First-principles data

- cubic Ga6 Mn1 Tb2 (Fm3̄m): r²SCAN electrons per atom (filled shells, Tb 5d) 2.3, band centre from the Fermi level (filled shells, Tb 5d) -2.71 eV, electrons per atom (filled shells, Mn 3d) 5.8, band centre from the Fermi level (filled shells, Mn 3d) -2.57 eV, electrons per atom (filled shells, Ga 4s) 1.1, band centre from the Fermi level (filled shells, Ga 4s) -6.53 eV
- rhombohedral Cs3 Pu1 S8 Tb3 (R3̄m): r2SCAN+rVV10 electrons per atom (filled shells, Cs 5p) 6.0, band centre from the valence band top (filled shells, Cs 5p) -8.12 eV, electrons per atom (filled shells, Tb 5d) 1.8, electrons per atom (filled shells, Pu 6d) 2.4, electrons per atom (filled shells, Pu 5f) 5.0, band centre from the valence band top (filled shells, Pu 5f) -1.23 eV
- LaNi2Al (R-3m): r²SCAN electrons per atom (filled shells, La 5d) 2.2, band centre from the Fermi level (filled shells, La 5d) -2.40 eV, electrons per atom (filled shells, La 4f) 0.2, band centre from the Fermi level (filled shells, La 4f) -1.75 eV, electrons per atom (filled shells, Ni 3d) 8.9, band centre from the Fermi level (filled shells, Ni 3d) -1.95 eV
- Ba2YS3 (C2/m): r2SCAN+rVV10 electrons per atom (filled shells, Ba 5p) 6.0, band centre from the Fermi level (filled shells, Ba 5p) -14.27 eV, electrons per atom (filled shells, Y 4d) 1.9, electrons per atom (filled shells, S 3p) 5.2, band centre from the Fermi level (filled shells, S 3p) -4.29 eV